SCAN gives HfWN (hafnium tungsten nitride) [Cm] (fixed TiWN cell) a DOS within ~0.2 eV of E_F of 0.262 states/eV per atom.
HSE06@PBE gives InP (indium phosphide) (ε_biax = -2% in the (001) plane) a computed band gap of 1.10 eV. When unstrained InP (sphalerite, F-43m) is measured, the band gap is 1.35 eV (at Γ).
HSE06@PBE gives HgBe₃S₄ (mercury beryllium sulfide) [Cm] a computed band gap of 2.89 eV.
GGA-PBEsol gives ordered Ge₀.₅Si₂.₅N₄ [Pm] (ε_biax = +0.8% in the (001) plane) a V/N of 10.9 Å³/atom.